Computed values

According to ωB97M-V/SMD//B3LYP-D4, aqueous-phase Si–N bond breaking by HF in silicon nitride modeled by the SiF3-N(SiH3)2 cluster (plus 6 explicit H2O, etchant conc. 1 M, proceeding associatively) (remark: this method missed its lab check) has an electronic energy of INT4 (adduct) relative to the separated reactants of -107.0 kJ mol⁻¹, an electronic energy change from the separated reactants to the fifth transition state (silicon–nitrogen bond cleavage) of -86.0 kJ mol⁻¹ and a relative electronic energy of the product complex (separated reactants set to zero) of -108.2 kJ mol⁻¹.